compound, space group, theory, heat of formation [eV per atom]
Ag2AsKO4, I-42m, r2SCAN meta-GGA, -1.14